r2SCAN meta-GGA gives Pd4 Sc3 Zn4 in Immm a Pd–Zn nearest-neighbor distance of 2.50 Å and a Sc–Pd nearest-neighbor distance of 2.83 Å.
r2SCAN meta-GGA predicts that TaVNi in Imma has a shortest V–V distance of 2.39 Å, a V–Ni nearest-neighbor distance of 2.45 Å and a Ta–Ni nearest-neighbor distance of 2.82 Å.
r2SCAN+rVV10 gives I1 O6 Sb4 in C2/m a Sb–O nearest-neighbor distance of 1.95 Å and a Sb–I nearest-neighbor distance of 3.22 Å.
r2SCAN meta-GGA predicts that As1 C2 S1 Sc4 in P-6m2 has a Sc–C nearest-neighbor distance of 2.32 Å, a Sc–S nearest-neighbor distance of 2.65 Å and a Sc–As nearest-neighbor distance of 2.84 Å.
r2SCAN meta-GGA predicts that Hf3TaFe8 in R3m has a shortest Fe–Fe distance of 2.45 Å, a Hf–Fe nearest-neighbor distance of 2.86 Å and a Ta–Fe nearest-neighbor distance of 2.88 Å.
r2SCAN+rVV10 predicts that ordered Cs0.5K0.5I in R-3m has a K–I nearest-neighbor distance of 3.54 Å and a Cs–I nearest-neighbor distance of 3.80 Å.
r2SCAN meta-GGA gives Mg2PdGa in P63/mmc a Pd–Ga nearest-neighbor distance of 2.52 Å and a shortest Mg–Mg distance of 2.88 Å.
r2SCAN meta-GGA gives Ag9ZnAl2 in P4/mmm a shortest Ag–Ag distance of 2.86 Å, an Ag–Al nearest-neighbor distance of 2.86 Å and an Ag–Zn nearest-neighbor distance of 2.86 Å.
r2SCAN+rVV10 predicts that Ag1 Ba4 Rh2 Zn1 in P-6m2 has a Rh–Ag nearest-neighbor distance of 2.61 Å, a Rh–Zn nearest-neighbor distance of 2.61 Å and a Ba–Rh nearest-neighbor distance of 3.32 Å.
r2SCAN meta-GGA gives B6 Fe21 Nb2 in Fm-3m a Fe–B nearest-neighbor distance of 2.11 Å, a shortest Fe–Fe distance of 2.37 Å and a Nb–Fe nearest-neighbor distance of 2.50 Å.
r2SCAN meta-GGA gives Al3 Ir4 Sc1 in P4/mmm an Ir–Al nearest-neighbor distance of 2.60 Å and a Sc–Ir nearest-neighbor distance of 2.68 Å.
r2SCAN meta-GGA gives O11 P4 Sn1 in P21/c a P–O nearest-neighbor distance of 1.46 Å and a Sn–O nearest-neighbor distance of 2.29 Å.
r2SCAN+rVV10 predicts that LaGa2Bi in P4/mmm has a Ga–Bi nearest-neighbor distance of 3.25 Å and a La–Ga nearest-neighbor distance of 3.25 Å.
r2SCAN meta-GGA gives As2 Cd1 O7 Ra1 in P-1 an As–O nearest-neighbor distance of 1.66 Å, a Cd–O nearest-neighbor distance of 2.22 Å and a Ra–O nearest-neighbor distance of 2.74 Å.
r2SCAN+rVV10 gives Ca2PtSb in P21/m a Pt–Sb nearest-neighbor distance of 2.73 Å and a Ca–Pt nearest-neighbor distance of 3.09 Å.
r2SCAN+rVV10 predicts that MnIrO6 in C2 has a Mn–O nearest-neighbor distance of 1.85 Å and an Ir–O nearest-neighbor distance of 1.87 Å.